Calculated properties

K2HgSnSe4 (I-42m), -1.5% biaxial strain in the (001) plane; HSE06; calculated smallest direct gap 2.424 eV; energy relative to the unstrained cell 1.883 meV/atom; mean in-plane stress, positive in tension -0.703 GPa
hafnium cobalt nickel silicide (HfCoNiSi2) (I-4m2, tetragonal); r²SCAN; energy of formation -0.7 eV per atom
CuPN2 (I-42d), -2.4% biaxial strain in the (110) plane, other dimensions held; r2SCAN-L; energy relative to the unstrained cell 19.98 meV/atom; mean in-plane stress, positive in tension -13.97 GPa
Re-In-Al compound ReInAl2 (I4/mmm, tetragonal), at the lattice parameters of MnInAl2; HSE06; calculated band gap 0.0 eV
Al-W-Mo compound AlW2Mo5 (I4/mmm, tetragonal); PBEsol; volume 15 Å³ per atom
V-Ir-Co compound VIrCo (P6_3/mmc, hexagonal); r²SCAN; volume 12 Å³ per atom
MgSc2Ir (P4/mmm), on the lattice of MgSc2Ni; PBEsol; mean distance to the nearest neighbour 2.846 Å; mean distance from the Ir site to its 8 nearest neighbours 2.754 Å
ordered Mg0.5Zn0.5Se (R-3m, rhombohedral); PBEsol; mean electron mass 0.22 electron masses
LaSeF (P6_3mc, hexagonal); SevenNet-0 (machine-learned potential); shear modulus (Hill average) 21.75 GPa; Young's modulus (Hill average) 58.35 GPa; elastic constant C11 95.43 GPa; elastic constant C12 52.15 GPa; elastic constant C13 38.08 GPa; elastic constant C33 105.5 GPa
strontium platinum hydride (Sr2PtH4) (I4/mmm, tetragonal), +1% isotropic strain within the (001) plane; optB88-vdW; lowest optical phonon at the zone centre (negative if imaginary) 82.55 cm⁻¹
scandium silicide (Sc2Si) (Cmcm, orthorhombic); SevenNet-l3i5 (machine-learned potential); volume 21 Å³ per atom
BaRhAsO6 (P312, trigonal); SOGGA; energy of formation -1.5 eV per atom
Mg2Cd4S3Se3 (P3m1, trigonal); r2SCAN+D3(BJ)-ATM; mean electron mass 0.18 electron masses
KHS (P2_1/m, monoclinic); PBEsol; volume 22 Å³ per atom
VNO (I4_1md, tetragonal); optB88-vdW; energy of formation -1.8 eV per atom
Ba-Cu-Al compound BaCuAl6 (P4/mmm, tetragonal); BLYP (remark: doubtful: it includes the strain energy of another functional's geometry); energy of formation -0.3 eV per atom